DFT results

[PBE0-D3(BJ)//ωB97X-D3(BJ)] gas-phase dissociative electron attachment e⁻ + CMe → C⁻ + CH3 (remark: not checked against measurements): thermochemical threshold E_th(0 K) = 2.43 eV
[rev-vdW-DF2] CH₃OH* → CH₂OH* + H* on Co/Si-terminated CoSi(100) (remark: this method missed its lab check): E_TS − E_IS, with the adsorbed reactant as initial state = 0.96 eV, transition-state energy relative to the gas-phase reactant = 0.12 eV
[r²SCAN] wurtzite GaN (P6₃mc), H interstitial next to Al at the Ga position (Hᵢ–Al_Ga), charge -1, atom: N with 3 Ga at 1.91 to 1.97 Å and 1 Al at 1.92 Å, 1.9 Å from the defect: N Bader charge q (ground state) = -1.79 e, N Bader charge variation ΔQ with respect to the perfect lattice = -0.18 e
[LDA on r2SCAN+rVV10 geometries] free-standing (010) nanosheet of β-Ga₂O₃ (C2/m) containing 10 layers of cations, indexed with a = 12.2 Å, b = 3.0 Å, c = 5.8 Å, coverage of 10 H₂O per 69 Å² on each surface (remark: the same calculation in r2SCAN+rVV10 missed its lab check): surface energy γ (mean of both faces, relative to the crystal and free H2O at 0 K) = -1.72 J m-2, E_ads per H₂O on the clean slab (negative if exothermic) = -1.441 eV
[rev-vdW-DF2] reaction Cu(iPr-amd)* + O* → Cu(CH3CH(CH3)NC(CH3)NC(CH3)CH3)* + OH* on Cu(111), iPr-amd: N,N'-diisopropylacetamidinate (remark: this method missed its lab check): E_TS − E_IS, with the reactants adsorbed separately as the initial state = 0.70 eV
[DLPNO-CCSD(T)/CBS//B3LYP-D4 plus ωB97M-V/SMD solvation] aqueous cleavage of the Si-C bond of Si(OH)3-CH2Cl (a cluster model of a low-k film, as made or after a plasma) by OH⁻, explicit solvation by 3 further H2O, 1 mol dm⁻³ etchant, by an associative mechanism (remark: this method missed its lab check): ΔG(separated reactants → reactant complex) at 25 °C = -14.5 kJ/mol, relative Gibbs energy of TS1 (Si-O bond forming and H transfer, 25 °C, separated reactants taken as zero) = 44.2 kJ/mol, ΔG(separated reactants → intermediate adduct) at 25 °C = 8.8 kJ/mol, Gibbs free energy change ΔG on going from the separated reactants to the second TS (Si–C scission and hydrogen transfer) at 25 °C = 79.1 kJ/mol, G(product complex) − G(separated reactants) at 25 °C = -110.5 kJ/mol
[r2SCAN+rVV10] La-doped, O-deficient tetragonal Hf₀.₅Zr₀.₅O₂ (P42/nmc) with La on 6.25% of cation sites and compensating vacancies on 1.56% of O sites, on a (111) polar-phase template at +1% epitaxial strain, in its own energetically favored orientation, one Hf₁₅Zr₁₅La₂O₆₃ quasirandom configuration (remark: not checked against measurements; the tetragonal cell is distorted, and is tetragonal only on average): ⟨ε_∞⟩ = 4.85
[r2SCAN-D4//ωB97X-D3(BJ)] gas-phase ion-pair formation e⁻ + GeMeCl3 → GeCl3⁻ + CH3⁺ + e⁻ (remark: not checked against measurements): thermochemical threshold E_th(0 K) = 9.49 eV
[PBE0-D3(BJ)] gaseous CrCp(CO)2(NO): μ = 3.30 D, highest occupied molecular orbital eigenvalue, ε_HOMO = -6.48 eV, calculated E_gap (HOMO-LUMO) = 4.97 eV, ZPVE = 293.4 kJ/mol, standard-state entropy at 298 K = 439 J/(mol K), harmonic frequency of the strongest IR band = 1863 cm⁻¹
[r²SCAN] L12 Al₃Li (remark: not checked against measurements): open-sheet share of the Fermi surface area = 30 %, closed electron pockets, proportion of FS area = 49 %, closed hole pocket share of the Fermi surface area = 21 %
[transition-state theory on rev-vdW-DF2//r2SCAN+rVV10] bare Mo(110) slab, reaction HfCl4 → HfCl3* + Cl* at a full inhibitor layer of 3-hexyne (bound by hexyne → C6H9* + ½ H2; 3.3 per nm²), less one molecule per cell,, 1.54 nm² slab cell, gas phase at 10 Pa (remark: not checked against measurements; from a constrained structure, not a true saddle; the rate leaves out the wait in a deeper state, so may be far too fast; the top may be a constrained point on the way into the layer; with estimated vibrations): lg(r_net / s⁻¹) per site, competing pathways excluded, T = 150 °C = 0.2, lg(r_net / s⁻¹) per site, competing pathways excluded, T = 250 °C = 0.2, lg(r_net / s⁻¹) per site, competing pathways excluded, T = 350 °C = 0.0
[DFT-LDA] polar o-HfO₂ with 6.25% of the cations replaced by Y and 1.56% of the O sites left vacant as compensation, film orientation (001), biaxial strain +1%, alloy model: one Hf₃₀Y₂O₆₃ SQS, domain state: single, tensor axes: 1 = long axis, 3 = P direction from the fluorite reference (remark: not checked against measurements): d33,f along the film normal = -4.42 pm/V
[r²SCAN] a-InGaO (In:Ga = 1:2), Ga atom (bonded to 4 O; to 5 O without the defect; 1.85 Å from the defect) at an O vacancy (charge 0; the missing O was bonded to 1 In and 2 Ga; nearest metals Ga at 1.6 Å, Ga at 1.8 Å, In at 2.2 Å, Ga at 3.2 Å and Ga at 3.5 Å) (remark: such values missed their lab check; a learned potential made the glass): quadrupole interaction constant C_Q of the ⁷¹Ga nucleus = 25.5 MHz, η_Q = 0.62
[r²SCAN] ordered Ge₀.₂₅Si₀.₇₅ (P4̄m2), As interstitial (Asᵢ), chemically ordered alloy (remark: may be far off, from a poor partition): Q_Bader(As), q = +1 = -0.90 e, Q_Bader(As), q = 0 = -1.01 e, Q_Bader(As), q = -1 = -1.12 e
[rev-vdW-DF2] inward diffusion of P at the Si-terminated CoSi2(111) surface, 2.0 P atoms/nm², from its most stable site on the surface to that up to 2.58 Å deep (remark: not checked against measurements; the thin clean slab is slightly more stable with its upper planes slid; the saddle leads to a state with a displaced host atom): pre-exp. factor (300 °C) = 2.4e+12 s⁻¹
[r2SCAN ΔSCF on r2SCAN+rVV10 geometries] (101) surface of α-cristobalite SiO₂ with a single-silanol density of 4.9 nm⁻², C atom (bonded to H, 2 C and Mg; one of 8 alike) of intact adsorbed Mg(EtCp)2, adsorbate coverage of 0.61 per nm² (remark: not checked against measurements): core-level C 1s binding-energy shift (relative to C bonded to H, 2 C and Mg in gaseous Mg(EtCp)2, 1.42, 1.42 and 2.32 Å from its heavy neighbours) = -0.95 eV, initial-state part of the C 1s shift (relative to C bonded to H, 2 C and Mg in gaseous Mg(EtCp)2, 1.42, 1.42 and 2.32 Å from its heavy neighbours) = -0.31 eV, final-state (screening) part of the C 1s shift (relative to C bonded to H, 2 C and Mg in gaseous Mg(EtCp)2, 1.42, 1.42 and 2.32 Å from its heavy neighbours) = -0.64 eV
[ωB97M-V//ωB97X-D3(BJ)] vapor-phase ligand metathesis of AlH(CH₃)₂ with Zn(C₂H₅)₂ giving AlH(C₂H₅)(CH₃) and Zn(C₂H₅)(CH₃) (remark: not checked against measurements; the saddle lies below the separated products; part of the path wasn't followed, so the barrier may be higher): H(TS) − ΣH(isolated reactants) at 298 K for the singlet path = -41.8 kJ/mol
[optB88-vdW//rev-vdW-DF2] adlayer of 1,5-cyclooctadiene on the Ru(0001) surface, 1.02 nm² cell, cod: 1,5-cyclooctadiene (remark: not checked against measurements): average adsorption energy per adsorbate at a coverage of 1.0 nm⁻² (negative if bound) = -2.04 eV, average adsorption energy per adsorbate at a coverage of 2.0 nm⁻² (negative if bound) = -1.74 eV, average adsorption energy per adsorbate at a coverage of 2.9 nm⁻² (negative if bound) = -1.62 eV, average adsorption energy per adsorbate at a coverage of 3.9 nm⁻² (negative if bound) = -1.16 eV
[r2SCAN+rVV10] bare Si(001)-2×1, band of the scissor of SiH2 bonded to C and Si (one mode per cell) at the reacting site after the step SiH3CH3(g) → SiH2CH3* + H* (at the two atoms of one dimer (bare Si and bare Si)), 2.4 nm² supercell (remark: the product may have lower forms): harm. freq. = 934 cm⁻¹
[PBEsol + Boltzmann transport with a constant mean free path] La₃TiSb₅ (P6₃/mcm), crystal structure from r2SCAN (remark: the same calculation in r2SCAN missed its lab check; without dispersion, so weakly bound layers or chains may lie too far apart; the mean Hall coefficient's sign depends on the scattering that is assumed; so anisotropic that a polycrystal's value can lie far from the mean): 295 K ordinary Hall coeff. (low field, B along a, − for electrons, + for holes) = 7.17 ×10⁻¹⁰ m³/C, low-field ordinary Hall coeff. (295 K, B ∥ c, n-type negative) = -21.3 ×10⁻¹⁰ m³/C, directionally averaged low-field Hall coefficient R_0 at T = 295 K = -2.32 ×10⁻¹⁰ m³/C
[r²SCAN] amorphous Ga-Zn oxide (Ga:Zn = 5:1), Ga atom (bonded to 4 O; 3.96 Å from the defect) at interstitial H (charge +1; as a hydroxyl; nearest metals Ga at 2.5 Å, Zn at 2.6 Å, Ga at 2.8 Å, Ga at 3.4 Å and Zn at 3.5 Å) (remark: such values missed their lab check; a learned potential made the glass; includes a lasting rearrangement of the glass): quadrupole interaction constant C_Q of the ⁷¹Ga nucleus = 20.5 MHz, η_Q = 0.35
[ωB97M-V//ωB97X-D3(BJ)] gas-phase dissociation Ir(acac)(cod)⁺ → Ir(acac)⁺ + cod, acac: acetylacetonato, cod: 1,5-cyclooctadiene (remark: not checked against measurements): ΔE of dissociation at 0 K = 5.05 eV
[ωB97M-V//PBE0-D3(BJ)] gas-phase reaction Pt(MeCp)(CH3)3 → Pt(CH3)2 + cyclo[C(CH3)CHCH(CH3)CHCH] (remark: this method missed its lab check on main-group barriers): activation enthalpy at 298 K (one step) = 198.0 kJ/mol
[harmonic transition-state theory on r2SCAN+rVV10//rev-vdW-DF2] the reaction Ti(CH3CH(CH2)CH3)(N(CH3)2)2Cl* → Ti(CH3C(CH2)CH3)(N(CH3)2)2Cl* + H* on Al-terminated Al3Ti(110) (remark: the same calculation in rev-vdW-DF2 missed its lab check on barriers; may include the slab's own magnetism; further bonds break past the saddle): log10(k_f/s⁻¹) at 200 °C = 2.6, log10(k_f/s⁻¹) at 300 °C = 4.6, log10(k_f/s⁻¹) at 400 °C = 6.0, log10(k_rev/s⁻¹) at 300 °C, per site at unit coverages = 7.0